DFT results

Rb2MgNpS4 (space group P2/m)
functional: r²SCAN+rVV10
theoretical band gap: 1.4 eV

C26H38N2 (space group P-1)
functional: r²SCAN+rVV10
average Bader charge of C: 0.07 e
average Bader charge of H: 0.01 e
average Bader charge of N: -1.07 e

In4AsS3 (space group I4/mmm)
functional: r2SCAN meta-GGA
enthalpy of formation: -0.5 eV atom⁻¹

Co2NiPd (space group P4/nmm)
functional: r2SCAN meta-GGA
enthalpy of formation: 0.0 eV atom⁻¹

KPdPS4 (space group I4/mcm)
functional: r²SCAN with spin–orbit coupling
band gap Eg including spin-orbit coupling (r2SCAN): 1.53 eV

Cr5MnSi2 (space group P-4m2)
functional: r2SCAN meta-GGA
absorption cross section per unit volume of a small sphere in water from 400 to 700 nm: 9.5 μm²/μm³
absorption cross section per unit volume of a small sphere in water from 700 to 1350 nm: 3.3 μm²/μm³

Ta4Nb2Fe7 (space group R-3m)
functional: r2SCAN meta-GGA
unscreened plasma frequency: 2.23 eV
square root of the mean-square Fermi velocity: 1.89 ×10⁵ m/s
λ × ρ0: 20.5 ×10⁻¹⁶ Ω m²
plasma frequency along the direction where it is lowest: 1.44 eV
max. plasma freq.: 2.53 eV
figure of merit ρλ along the optimal transport axis: 16.1 ×10⁻¹⁶ Ω m²

Nb2RhZn (space group Pmmm)
functional: r2SCAN meta-GGA
zz component of the Nb electric-field-gradient tensor in its principal axis system: -3.43 ×10²¹ V/m²
ηQ(Nb): 0.67
Nb NQCC (absolute value): 26.5 MHz
highest pure quadrupole resonance frequency of niobium: 4.25 MHz
zz component of the Rh electric-field-gradient tensor in its principal axis system: -1.78 ×10²¹ V/m²
ηQ(Rh): 0.80